* wurtzite gallium(III) nitride (#186), Pt on the Ga site (Pt_Ga), charge -1, spin 1, about C3v symmetry, nucleus: Pt with 4 N at 2.09 to 2.18 Å, part of the defect and with the most spin: HSE06 (remark: transition-metal guests' couplings missed their lab check; much of the isotropic part may be the PAW potential's error; the orbital term is left out, and may be large) ¹⁹⁵Pt hyperfine A-tensor eigenvalue closest to zero -491 MHz, middle-magnitude principal ¹⁹⁵Pt HFCC -491 MHz, largest-magnitude principal ¹⁹⁵Pt HFCC -741 MHz, core contribution to the ¹⁹⁵Pt Fermi-contact term (A_1c) -980 MHz